First-principles data

| Formula | Symmetry | System | Functional | Remark | Result |
|---|---|---|---|---|---|
| Y$_{2}$O$_{3}$(111) (bixbyite, hydroxylated, bridging OH: 3.1 nm⁻²) | - | C atom (in C5HF6O2; bonded to 3 F and C; one of 2 alike) of reacted hexafluoroacetylacetone (enol) (split into C5HF6O2 (on Y) and H (on O)), adsorbed at a surface density of 0.52 × 10¹⁴ per cm² | PBEsol ΔSCF on r2SCAN+rVV10 geometries | its lab check passed, but had no case like this; other products may be lower; less sure, as electrons probably drifted into a level that the hole pulls down | E$_{B}$(C 1s) (adsorbate-free surface E$_{vac}$ = 0, calibrated to one experimental line) 296.66 eV |
| Ta at the Σ9 (114)[1-10] symmetric tilt grain boundary in fcc Ir | - | substituting for Ir 0.6 Å from the boundary plane, one solute atom per 1.25 nm² | r2SCAN | this method missed its lab check | energy of the segregated solute minus that of the solute on a substitutional site in bulk Ir -0.32 eV |
| corundum (Al$_{2}$O$_{3}$) | - | Ir$_{Al}$, charge -1, spin 1/2, about C1 symmetry, nucleus: Al with 6 O at 1.82 to 2.03 Å, 2.75 Å from the atom with the most spin | HSE06 | the isotropic part lacks core polarization | smallest-magnitude principal value of the ²⁷Al hyperfine tensor -4.13 MHz; principal ²⁷Al hyperfine coupling of second-largest magnitude -6.21 MHz; principal ²⁷Al hyperfine coupling of largest magnitude -6.52 MHz |
| the aqueous cleavage of the Si-O bond of Si(OH)3-OSi(CH3)3 (a cluster model of a silylated oxide or low-k film) by HF with H3O⁺ | - | 3 further explicit waters, etchant at 1 mol/L, its parts already together, associative path | LC-ωPBE-D3(BJ)/SMD//B3LYP-D4 | this method missed its lab check | Gibbs free energy of the third intermediate (adduct) relative to the separated reactants at 25 °C 35.6 kJ mol⁻¹; G(TS4) − G(separated reactants) for Si-O cleavage at 25 °C 42.8 kJ mol⁻¹; Gibbs free energy of the product complex relative to the separated reactants at 25 °C 20.8 kJ mol⁻¹ |
| NH$_{2}$/NH-terminated β-Si$_{3}$N$_{4}$(0001) (6.0 and 6.0 nm⁻², respectively) | - | reaction N-H* + N-Zr(C5H5)(NMe2)2* → (N)2Zr(C5H5)(NMe2)* + HNMe2 (later ligand exchange; following N-H* + ZrCp(NMe2)3 → N-Zr(C5H5)(NMe2)2* + HNMe2; the grafted Zr is bonded to one NH of the surface), cell area 1.50 nm² | r2SCAN+rVV10 | - | vacuum-referenced highest occupied level of the unreacted slab -4.34 eV; vacuum-aligned lowest empty level of the slab before the surface reaction -0.77 eV |
| wurtzite AlN | P6$_{3}$mc | Ag$_{Al}$, charge 0, spin 1, about C1 symmetry, nucleus: Ag with 4 N at 2.12 to 2.17 Å, part of the defect, 2.17 Å from the atom with the most spin | r2SCAN on HSE06 geometries | transition-metal guests' couplings missed their lab check; the orbital term is left out, and may be large | axial component b of the ¹⁰⁷Ag hyperfine tensor (A$_{∥}$ = A$_{iso}$ + 2b) 5.91 MHz |
| the aqueous cleavage of the Si-N bond of SiF3-NHSi(NH2)3 (a cluster model of silicon nitride) by water | - | 3 further explicit waters, in pure water, associative path | r2SCAN-D4/SMD//B3LYP-D4 | this method missed its lab check | Gibbs free energy of the product complex relative to the separated reactants at 25 °C -61.6 kJ mol⁻¹ |
| an extra Mo atom in amorphous La2Si2O7 | - | mean over cells' lowest sites | DD-PBE0 on r2SCAN geometries | not checked against measurements; a learned potential made the glass; this method may prefer other sites | transition level (5+/4+) above E$_{v}$ 3.25 eV |
| rutile TiO2 with 4 V for Ti and 1 Ti vacancy in 12 formula units | - | lowest arrangement found, stress-free, space group P1, the ideal rutile cell's axes a ≤ b | LDA | not checked against measurements | a-axis length 4.541 Å; lattice constant b 4.544 Å; cell parameter along the c axis 2.889 Å; cell volume per formula unit 29.81 Å³; greatest deviation of any interaxial angle from 90° 0.2 ° |
| bare Mo(110) surface | - | band of the twist of NH2 bonded to two Mo (one mode per cell) at the reacting site before the step NH2* → NH* + H* (earlier: NH2 is adsorbed alone), 1.1 nm² surface cell | PBEsol | not checked against measurements | per-cell infrared absorption intensity for light polarized normal to the surface 0.0 km/mol |
| interstitial O near the a-HfO$_{2}$/a-In$_{2}$O$_{3}$ interface | - | z = 1.4 Å into a-In$_{2}$O$_{3}$ (z = 0 at interface 1), bonding neighbors: q = +2, 2 In + 1 O, and q = -2, 4 In | r2SCAN | one site in one model; a metastable level in HSE06; the glass itself may hold the carrier; its depth differs with its charge; the same calculation in HSE06 missed its lab check | thermodynamic transition level ε(+1/0) relative to the valence band maximum of amorphous In$_{2}$O$_{3}$ 0.15 eV |
| HfSiO4 | I41/amd | La on Hf's site next to N on O's site, in its lowest form at each charge | HSE06 | the supercell may bias an open shell's anisotropy; not checked against measurements | algebraically smallest eigenvalue of P$_{ij}$, the elastic dipole tensor, in the 0 charge state (positive if the crystal expands) 26.2 eV; middle principal value of the elastic dipole tensor P$_{ij}$ at q = 0 (positive = expands the crystal) 28.1 eV; maximum eigenvalue of the elastic dipole tensor P$_{ij}$ for q = 0 (positive = expansive) 32.5 eV |
| quartz (SiO$_{2}$) | P3$_{2}$21 | S$_{O}$-Mg$_{Si}$, defect charge +2, C1 point symmetry | RPBE at r2SCAN's lattice | - | mean separation of the defect's sulfur atom from 2 neighbouring oxygen atoms 1.633 Å |
| gas-phase formation of InH$_{2}$F and BH$_{2}$F from InHF$_{2}$ and BH$_{3}$ via ligand exchange | - | - | ωB97X-D3(BJ) | - | Δ$_{r}$S(298 K, 1 bar) 8.0 J/(mol K); ZPE contribution to the enthalpy of reaction 0.9 kJ mol⁻¹ |
| a-InGaO (In:Ga = 2:1) | - | Ga atom (neighbours O at 1.83, 1.91 and 1.92 Å; H at 1.53 Å; nearest metal Ga at 3.16 Å; 1.53 Å from the defect) at an O vacancy with one H 4.1 Å away (charge -1; as H on metal; the missing O was bonded to 1 In and 2 Ga; the metals nearest to the vacant site are In at 1.6 Å, In at 1.6 Å, In at 2.9 Å, In at 3.2 Å and Ga at 3.5 Å) | HSE06 on r2SCAN geometries | such values missed their lab check; a learned potential made the glass; metals trap two of the electrons, and in HSE06 such forms are almost never as stable as charge +1 | ⁷¹Ga quadrupolar coupling constant C_Q -35.5 MHz; η$_{Q}$ 0.23 |
| hydroxylated ($\bar{1}$11) surface of monoclinic HfO$_{2}$ with 2.3 terminal OH/nm² and 2.3 bridging OH/nm² | - | band of the symmetric Hf-O stretch of OH bonded to two Hf (mixed with the bend of OH bonded to two Hf; Hf-O stretch of OH bonded to two Hf; 2 modes per cell) at the reacting site after the step O-H* + HfCl4 → O-HfCl3* + HCl, 1.3 nm² surface cell | PBEsol | not checked against measurements; the product may have lower forms; less sure, as it couples to atoms that were held | per-cell infrared absorption intensity for light polarized normal to the surface 31 km/mol |
| a-InGaZnO$_{4}$ with OH coverage of 6.9 nm⁻² | - | N atom (bonded to 2 C and In; accepting an H bond from O) of intact adsorbed In(NMe2)3, adsorbed at a surface density of 0.86 × 10¹⁴ per cm² | HSE06 ΔSCF on r2SCAN+rVV10 geometries | its lab check passed, but had no case like this; one small patch, and a learned potential made the glass; the surface is metastable, as it has a lower form | E$_{B}$(N 1s) (adsorbate-free surface E$_{vac}$ = 0, calibrated to one experimental line) 403.61 eV |
| CO overlayer on Al-terminated D023-ZrAl$_{3}$(110) | - | supercell area of 1.47 nm² | RPBE//rev-vdW-DF2 | not checked against measurements | average chemisorption or physisorption energy per adsorbate at 0.7 per nm², negative if bound -0.66 eV; average chemisorption or physisorption energy per adsorbate at 2.0 per nm², negative if bound -0.63 eV; average chemisorption or physisorption energy per adsorbate at 4.1 per nm², negative if bound -0.49 eV; average chemisorption or physisorption energy per adsorbate at 6.1 per nm², negative if bound -0.45 eV; average chemisorption or physisorption energy per adsorbate at 8.2 per nm², negative if bound -0.42 eV; average chemisorption or physisorption energy per adsorbate at 10.2 per nm², negative if bound -0.37 eV |
| amorphous-phase Hf$_{2}$Si$_{2}$O$_{5}$N$_{2}$ | - | reaction Si-O + NH3 → Si-NH2 + H-O of one molecule with one Si-O bond, 1.61 Å Si–O bond, the one site taken for a low TS, attacked Si neighbours 3 O and 1 N, leaving O neighbours 1 Si and 1 Hf, 166° to the bond | r2SCAN+rVV10 | a learned potential made the glass; the highest of 2 saddles; the attacked bond doesn't fully break; a higher saddle may lie on the way | calculated HOMO–LUMO gap of the transition-state cell at Γ 3.17 eV |
| initially bare cubic TaN(100), then modified (added Cl: 1.3 per nm²) | - | recoil ejection of Cl from the surface, T = 0 K, cell area A = 0.77 nm², outward recoil ⊥ surface, outermost Cl bound to 1 surface Ta | r2SCAN molecular dynamics | not checked against measurements | estimated asymptotic outward kinetic energy of Cl for an initial recoil energy of 6.858 eV 2.30 eV |
| TaH$_{2}$(CH$_{3}$O)$_{3}$···SiH$_{3}$OCH$_{3}$ product complex formed by gas-phase ligand exchange between TaH(CH$_{3}$O)$_{4}$ and SiH$_{4}$ | - | spin singlet | r2SCAN-D4//ωB97X-D3(BJ) | not checked against measurements | enthalpy change from the free reactants at 298 K 15.6 kJ mol⁻¹ |
| m-ZrO$_{2}$ | - | Va$_{O}$-Ca$_{Zr}$, charge -1, spin 1/2, on the O site with 3 Zr at a mean 2.09 Å, about C1 symmetry, nucleus: Zr with 6 O at 2.05 to 2.27 Å, 3.48 Å from the atom with the most spin | r2SCAN on HSE06 geometries | hardly checked against measurements for such a metal; much of the isotropic part may be the PAW potential's error; the isotropic part is numerically unsure by about 3 MHz; the orbital term is left out, and may be large; the isotropic part lacks core polarization; in a test radical the isotropic part was over 25% off the all-electron value | ⁹¹Zr isotropic hyperfine coupling constant -47.9 MHz |
| the aqueous oxidation of the Si-Si bond of SiF3-SiH2CH3 (a cluster model of carbon-doped silicon) by HO2⁻ | - | 3 further explicit waters, etchant at 1 mol/L, multistep oxidation | r2SCAN-D4/SMD//B3LYP-D4 | this method missed its lab check; no saddle was found, so a constrained structure stands in for it | free energy of the Si–O bond-forming transition state TS1 relative to the isolated reactants at 25 °C 19.1 kJ mol⁻¹ |
| reaction WO2Cl2(g) + 8/3 BH3(g) → W(s) + 2/3 BCl3(g) + 2 BH2OH(g) + H2(g) | - | - | r2SCAN+rVV10//rev-vdW-DF2 | this method missed its lab check, putting depositions too far uphill | ΔE$_{el}$ for the reaction -3.88 eV; reaction free energy at 200 °C with each gas at 1 bar -3.54 eV; reaction free energy at 300 °C with each gas at 1 bar -3.51 eV; reaction free energy at 400 °C with each gas at 1 bar -3.48 eV |